Computed values

B at the coincidence interface of Ru(0001) with Ti(0001), one solute atom per 1.01 nm², matched at 16:13 surface cells, rotated by 13.9°, Ti strained by 2.2% and 2.2%; r²SCAN (remark: not checked against measurements; an idealized interface, with no sites tried inside the Ti); segregation energy from an interstitial site in bulk Ru (negative if bound) (most stable site) -1.60 eV